DFT results

Crystal  Method  Remark  Result
amorphous germanium-silicon-tellurium (20 at.% Ge, 49 at.% Si and 31 at.% Te)  r2SCAN with HSE06's shift  a learned potential made the glass  refractive index at 1550 nm 4.012
a-SiN:H (44 at.% Si, 25 at.% N and 31 at.% H, ρ = 1.995 g/cm³)  r2SCAN+rVV10  a learned potential made the glass  Young's modulus 73.9 GPa; mean bond length 1.966 Å; formation energy -0.370 eV/atom; pressure -0.76 GPa
amorphous germanium-tellurium (26 at.% Ge and 74 at.% Te)  r2SCAN+rVV10  a learned potential made the glass  density 5.412 g/cm³; Young's modulus 20.0 GPa; mean coordination 2.61; mean bond length 2.701 Å; formation energy 0.0724 eV/atom
a-Al25.9Si9.5B2.7O61.9  DFT-r2SCAN  a learned potential made the glass  static dielectric constant 6.85
a-Al22.6Ta7.4La7O63  r2SCAN with HSE06's shift  a learned potential made the glass  computed Tauc gap 5.39 eV; refractive index at 633 nm 1.855
a-In13.4Sn11.1Zn8Ge5.7O61.8  DFT-r2SCAN  a learned potential made the glass  static dielectric constant 15.2
a-Hf19.1Al8.7Si7O65.2  r2SCAN+rVV10  a learned potential made the glass  density 6.705 g/cm³; Young's modulus 123 GPa; mean coordination of the cations 5.45; mean bond length 1.974 Å; formation energy -3.43 eV/atom
amorphous germanium-selenium (16 at.% Ge and 84 at.% Se)  r2SCAN+rVV10  a learned potential made the glass  density 4.188 g/cm³; Young's modulus 12.2 GPa; mean coordination 2.32; mean bond length 2.371 Å; formation energy -0.0578 eV/atom
amorphous Sn58Zn35In7 oxide  r2SCAN+rVV10  a learned potential made the glass  density 6.381 g/cm³; Young's modulus 113 GPa; mean coordination of the cations 5.38; mean bond length 2.058 Å; formation energy -1.71 eV/atom
a-Si13.6Ge12.2B9.1O65.2  r2SCAN+rVV10  a learned potential made the glass  density 2.744 g/cm³; Young's modulus 48.4 GPa; mean coordination of the cations 3.75; mean bond length 1.615 Å; formation energy -2.40 eV/atom
a-Hf23.6Pb9.1Si3.6O63.6  r2SCAN+rVV10  a learned potential made the glass  density 8.456 g/cm³; Young's modulus 98.2 GPa; mean coordination of the cations 5.77; mean bond length 2.154 Å; formation energy -3.19 eV/atom
cobalt-boron-phosphorus amorphous alloy (71 at.% Co, 20 at.% B and 9 at.% P)  DFT-r2SCAN  a learned potential made the glass  density 8.009 g/cm³; mean coordination 11.8; mean bond length 2.384 Å; formation energy -0.0628 eV/atom
a-La17.4Al15.1Hf6.2O61.2  r2SCAN with HSE06's shift  a learned potential made the glass  computed Tauc gap 5.69 eV; refractive index at 633 nm 1.929
a-Zr13.9Ti12.3Nb6.1O67.7  r2SCAN+rVV10  a learned potential made the glass  density 4.761 g/cm³; Young's modulus 120 GPa; mean coordination of the cations 6.02; mean bond length 2.034 Å; formation energy -3.36 eV/atom
nickel-lanthanum-titanium amorphous alloy (68 at.% Ni, 26 at.% La and 6 at.% Ti)  DFT-r2SCAN  a learned potential made the glass  density 7.738 g/cm³; mean coordination 11.1; mean bond length 2.813 Å; formation energy -0.202 eV/atom
a-Si21.4Al10.9Ti2.8O64.9  DFT-r2SCAN  a learned potential made the glass  static dielectric constant 5.33
amorphous germanium-arsenic-antimony-selenium (14 at.% Ge, 11 at.% As, 5 at.% Sb and 70 at.% Se)  r2SCAN with HSE06's shift  a learned potential made the glass; this method failed a lab check: Tauc gap, between like materials  computed Tauc gap 1.64 eV
a-In20.1Zn13.1Sn7.8O58.9  r2SCAN with HSE06's shift  a learned potential made the glass  refractive index at 633 nm 2.117
amorphous Zr58Zn25Nb17 oxide  r2SCAN with HSE06's shift  a learned potential made the glass  computed Tauc gap 4.42 eV; refractive index at 633 nm 2.183
amorphous Y66Zr34 oxide  r2SCAN with HSE06's shift  a learned potential made the glass  computed Tauc gap 5.34 eV; refractive index at 633 nm 2.050
amorphous germanium-selenium (29 at.% Ge and 71 at.% Se)  r2SCAN with HSE06's shift  a learned potential made the glass  refractive index at 1550 nm 2.397
amorphous Zr61Si31Hf8  DFT-r2SCAN  a learned potential made the glass  density 6.475 g/cm³; mean coordination 11.9; mean bond length 3.069 Å; formation energy -0.496 eV/atom
a-Al25.2La14.8O60  r2SCAN+rVV10  a learned potential made the glass  density 4.615 g/cm³; Young's modulus 104 GPa; mean coordination of the cations 5.38; mean bond length 2.152 Å; formation energy -3.46 eV/atom
a-Hf17.9Al10.2Zr7O65  DFT-r2SCAN  a learned potential made the glass  static dielectric constant 17.2
cobalt-boron-phosphorus amorphous alloy (72 at.% Co, 9 at.% B and 19 at.% P)  DFT-r2SCAN  a learned potential made the glass  density 7.858 g/cm³; mean coordination 11.6; mean bond length 2.428 Å; formation energy -0.120 eV/atom
a-In24.1Zn14.8Sn3.4O57.7  DFT-r2SCAN  a learned potential made the glass  static dielectric constant 14.5
cobalt-silicon-boron amorphous alloy (64 at.% Co, 10 at.% Si and 26 at.% B)  DFT-r2SCAN  a learned potential made the glass  density 7.662 g/cm³; mean coordination 12.0; mean bond length 2.368 Å; formation energy -0.0763 eV/atom
amorphous gallium-arsenic-selenium (27 at.% Ga, 40 at.% As and 33 at.% Se)  r2SCAN with HSE06's shift  a learned potential made the glass  refractive index at 1550 nm 3.217
a-Sr22.2Si16.5Al2.5O58.8  DFT-HSE06  a learned potential made the glass  computed gap with tail states 5.16 eV
amorphous germanium-arsenic-selenium-sulfur (37 at.% Ge, 16 at.% As, 22 at.% Se and 25 at.% S)  DFT-r2SCAN  a learned potential made the glass  static dielectric constant 13.4
amorphous Zr53Mg47 oxynitride with 38% N  DFT-r2SCAN  a learned potential made the glass  static dielectric constant 22.1
amorphous W40Te60 oxide  DFT-r2SCAN  a learned potential made the glass  static dielectric constant 23.6